We ran PBE on ordered Cd₀.₂₅Hg₀.₇₅Te (Pm3̄m, #221) and found that its average DOS within approximately ±0.4 eV of the Fermi level is 0.454 states/eV per atom.
When ZrTi3S2O6 (C2/m) is calculated with r2SCAN+rVV10 (remark: doubtful), the electron effective mass is 0.34 mₑ.